Within r2SCAN on HSE06 geometries, cadmium incorporated on the zirconium sublattice in baddeleyite (O2Zr) (charge -1, spin 1/2, about C1 symmetry, nucleus: Zr with 7 O at 2.06 to 2.29 Å, 2.15 Å from the atom with the most spin) (remark: this charge is never the stable one; the isotropic part lacks core polarization; in a test radical the isotropic part was over 25% off the all-electron value) is found to have a ⁹¹Zr anisotropic hyperfine coupling constant b (A∥ = a + 2b) of 0.55 MHz.